DFT results

When holes in LiAl(PO4)(OH) in P-1 is calculated with HSE06+SOC, the Seebeck coefficient at 900 K (doping 1e+18 per cm³) is 829 μV/K, the Seebeck coefficient at 900 K (doping 1e+19 per cm³) is 631 μV/K, the Seebeck coefficient at 900 K (doping 1e+20 per cm³) is 433 μV/K and the Seebeck coefficient at 900 K (doping 1e+21 per cm³) is 235 μV/K.
We ran HSE06+SOC on electron carriers in tetragonal lithium nitride hydride in I41/a and found that its Seebeck coefficient at 900 K (doping 1e+18 per cm³) is -598 μV/K, its Seebeck coefficient at 900 K (doping 1e+19 per cm³) is -403 μV/K, its Seebeck coefficient at 900 K (doping 1e+20 per cm³) is -234 μV/K and its Seebeck coefficient at 900 K (doping 1e+21 per cm³) is -151 μV/K.
We ran r²SCAN+SOC on p-type carriers in tetragonal MoCu2Te4 in I-42m (remark: The undoped crystal's own electrons and holes change the coefficient by 10 μV/K or more up to 10¹⁹ per cm³ at 600 K and up to 10²⁰ at 900 K, and the second set's often at heavier doping and lower temperature too. Those values hang on the gap, and on giving electrons and holes the same relaxation time. r2SCAN usually makes a gap too narrow. HSE06 gives these bands a gap of 0.71 eV) and found that its Seebeck coefficient at 900 K (doping 1e+18 per cm³) is 148 μV/K, its Seebeck coefficient at 900 K (doping 1e+19 per cm³) is 202 μV/K, its Seebeck coefficient at 900 K (doping 1e+20 per cm³) is 253 μV/K and its Seebeck coefficient at 900 K (doping 1e+21 per cm³) is 115 μV/K.
We ran r²SCAN+SOC on p-type carriers in orthorhombic TaLaCa2N4 in Pmn21 and found that its Seebeck coefficient at 900 K (doping 1e+18 per cm³) is 782 μV/K, its Seebeck coefficient at 900 K (doping 1e+19 per cm³) is 584 μV/K, its Seebeck coefficient at 900 K (doping 1e+20 per cm³) is 387 μV/K and its Seebeck coefficient at 900 K (doping 1e+21 per cm³) is 198 μV/K.
When p-type carriers in fluorite cadmium difluoride is calculated with r²SCAN+SOC, the Seebeck coefficient at 900 K (doping 1e+18 per cm³) is 913 μV/K, the Seebeck coefficient at 900 K (doping 1e+19 per cm³) is 715 μV/K, the Seebeck coefficient at 900 K (doping 1e+20 per cm³) is 516 μV/K and the Seebeck coefficient at 900 K (doping 1e+21 per cm³) is 319 μV/K.
We ran r²SCAN+SOC on p-type carriers in monoclinic mercuric molybdate in C2/c and found that its Seebeck coefficient at 900 K (doping 1e+18 per cm³) is 777 μV/K, its Seebeck coefficient at 900 K (doping 1e+19 per cm³) is 578 μV/K, its Seebeck coefficient at 900 K (doping 1e+20 per cm³) is 381 μV/K and its Seebeck coefficient at 900 K (doping 1e+21 per cm³) is 188 μV/K.
When holes in SrCuP in P63/mmc is calculated with HSE06+SOC, the Seebeck coefficient at 900 K (doping 1e+18 per cm³) is 111 μV/K, the Seebeck coefficient at 900 K (doping 1e+19 per cm³) is 186 μV/K and the Seebeck coefficient at 900 K (doping 1e+20 per cm³) is 167 μV/K.
When holes in Sb2TeSe2 in R3m is calculated with HSE06+SOC, the Seebeck coefficient at 900 K (doping 1e+18 per cm³) is 78 μV/K, the Seebeck coefficient at 900 K (doping 1e+19 per cm³) is 308 μV/K, the Seebeck coefficient at 900 K (doping 1e+20 per cm³) is 268 μV/K and the Seebeck coefficient at 900 K (doping 1e+21 per cm³) is 113 μV/K.
When electron carriers in orthorhombic WLa2N4 in Fddd is calculated with HSE06+SOC, the Seebeck coefficient at 900 K (doping 1e+18 per cm³) is -532 μV/K, the Seebeck coefficient at 900 K (doping 1e+19 per cm³) is -336 μV/K and the Seebeck coefficient at 900 K (doping 1e+20 per cm³) is -155 μV/K.
When electrons in InGa3O6 in P-1 is calculated with HSE06+SOC, the Seebeck coefficient at 900 K (doping 1e+18 per cm³) is -465 μV/K, the Seebeck coefficient at 900 K (doping 1e+19 per cm³) is -271 μV/K and the Seebeck coefficient at 900 K (doping 1e+20 per cm³) is -106 μV/K.
We ran r²SCAN+SOC on p-type carriers in orthorhombic TlAu3Rb2 in Pmma (remark: The undoped crystal's own electrons and holes change the coefficient by 10 μV/K or more up to 10²⁰ per cm³ at 300 K, up to 10²⁰ at 600 K and up to 10²¹ at 900 K, and the second set's often at heavier doping and lower temperature too. Those values, of which some even have their sign reversed, hang on the overlap, and on giving electrons and holes the same relaxation time. r2SCAN can close a real gap. HSE06 gives these bands no gap) and found that its Seebeck coefficient at 900 K (doping 1e+18 per cm³) is -14 μV/K, its Seebeck coefficient at 900 K (doping 1e+19 per cm³) is -13 μV/K, its Seebeck coefficient at 900 K (doping 1e+20 per cm³) is -8 μV/K and its Seebeck coefficient at 900 K (doping 1e+21 per cm³) is 23 μV/K.
We ran r²SCAN+SOC on electrons in GeO2 in C2 and found that its Seebeck coefficient at 900 K (doping 1e+18 per cm³) is -544 μV/K, its Seebeck coefficient at 900 K (doping 1e+19 per cm³) is -348 μV/K and its Seebeck coefficient at 900 K (doping 1e+20 per cm³) is -164 μV/K.